{"formula": "CaNiF6", "sg": "R-3", "xc": "PBEsol+U", "average volume per atom [Å^3/atom]": 12.4}
{"formula": "Pd2InSn", "sg": "P4/mmm", "xc": "HSE", "average volume per atom [Å^3/atom]": 18.6}